First-principles data

Q: What does rev-vdW-DF2 give for the Al(CH3)Br2 adsorbate on the Al/Sc-terminated Al3Sc(111) facet (remark: some starts fell apart, so it may be short-lived)?
A: The C–H bond length in the adsorbate is 1.10 angstrom.

Q: What does HSE06 give for Mg-on-In substitutional defect near the amorphous HfO2/amorphous In3GaZn2O8 heterointerface (in the amorphous In3GaZn2O8, 3.2 Å away from interface 1) (remark: one site in one model; this method missed its lab check)?
A: The trap energy E_T − E_V for the +1/-1 transition, with respect to the a-In3GaZn2O8 valence band is 1.10 eV.

Task: estimate the r2SCAN result for a Ga atom (neighbours O at 1.85, 1.89, 1.93 and 1.97 Å; nearest metal Ga at 2.87 Å; 2.0 Å from the defect) at an O vacancy (charge +1; the missing O was bonded to 3 Ga; nearest metals Ga at 1.7 Å, Ga at 2.0 Å, Ga at 2.3 Å, Ga at 3.1 Å and Ga at 3.6 Å) in amorphous Ga2O3 (remark: not checked against measurements; a learned potential made the glass; this method's Ga and In couplings were 30 to 70% too small in two measured radicals; the isotropic part lacks core polarization; this form is never the stable one in HSE06).
Answer: ⁶⁹Ga isotropic HFC constant 268 MHz, gallium-69 principal hyperfine value of least magnitude 250 MHz, gallium-69 principal hyperfine parameter A of intermediate magnitude 253 MHz and ⁶⁹Ga hyperfine coupling A_zz (largest-magnitude principal value) 300 MHz

Q: What does r2SCAN with HSE06 band edges give for Ni in an interstitial position in ZrO2 (No. 137) (remark: a further charge may be stable; a lower state may be missing)?
A: The q_max (stable charge states) is 4 e and the lower end of the stable charge-state range is 0.00 e.